First-principles data

Formula  Space group  Method  Remark  Mixing energy relative to SrAuZn3 and SrAuSi3 in the I4mm structure [meV/atom]
monoclinic Zn3Au2Sr2Si3  C2, monoclinic  PBEsol  doubtful: the cell and its end members may not have kept one structure  12.34